1. CdZnSn2N4 (space group Pmn21): r2SCAN+rVV10 cell volume per atom 14 Å^3/atom
2. zirconium nickel tin half-Heusler, (100) surface, slab: large: the study of adsorption in HSE06 (starting from r2SCAN's structures) HSE06 adsorption energy of CO -1.81 eV